Crystal	Space group	Case	Functional	Result	lab value
Au3PdSn	P3m1, trigonal	-2.25% biaxial strain in the (0001) plane	r²SCAN	calculated E_gap 0.00 eV	-
Hf3O9Pb2Sn	P-3m1, trigonal	-	SevenNet-0 (machine-learned potential)	average volume per atom 14.4 Å³ per atom	-
Mn3Ni2PtSb3	P3m1, trigonal	-	PET-OMat-S (machine-learned potential)	enthalpy of formation -0.26 eV per atom	-
CuGaO2 (copper(I) gallium oxide)	I4mm, tetragonal	at 4 GPa	r²SCAN+D3(BJ)	cell parameter a 3.817 angstrom; lattice parameter c 6.626 angstrom; crystal density 5.687 g/cc; average nearest-neighbour interatomic distance 1.958 angstrom; minimum distance from Cu to its nearest neighbors 1.949 angstrom; maximum first-shell bond length around copper 1.949 angstrom	CuGaO2 (R-3m) at ambient pressure: density 6.034 g/cm³ (X-ray)